DFT results

r2SCAN predicts that the (10-10) Rh2Th surface in P63/mmc, no. 194 (film thickness 16.2 Å) has a nearest-neighbor distance averaged over all atoms of 2.708 Å, a geometric slab thickness excluding atomic radii of 14.82 Å and a minimum nearest-neighbour distance of 2.494 Å.

PBEsol predicts that the (1 0 1) CuIr2 surface in I4/mcm, no. 140 (film thickness 7.1 Å) has a nearest-neighbor distance averaged over all atoms of 2.487 Å, a geometric slab thickness excluding atomic radii of 6.375 Å and a minimum nearest-neighbour distance of 2.432 Å.

PBE gives a neutral F vacancy (4-fold site) in Zr2Ba2N3F3 in P-4m2, no. 115 (simulation box of 30 atoms) a total spin moment m_s of the cell of 0.999 Bohr magnetons and a maximum atom-resolved spin moment of 0.140 Bohr magnetons.

PBE gives Ge2Sn3SiN8 in Cm a direction-averaged hole mass m_h (harmonic mean) of 0.790 mₑ and a mixing energy relative to GeSi2N4 and GeSn2N4 in the R3m structure of 57.04 meV per atom.

PBE predicts that the (0001) Ni3Hf surface in P63/mmc, no. 194 (film thickness 6.4 Å) (remark: doubtful) has an electronic DOS in a window of about ±0.2 eV centered on the Fermi energy of 0.769 states/eV per atom.

PBEsol gives Sn2SiGeO8 in Immm, no. 71 a static relative permittivity of 13.4.

LDA gives a 2D sheet of AsP an ionisation energy of 4.52 eV.

MACE-MPA-0 (machine-learned potential) predicts that the (10-10) wurtzite CdSe surface in P63mc, no. 186 (film thickness 3.8 Å) has a γ_surf of 0.19 J/m².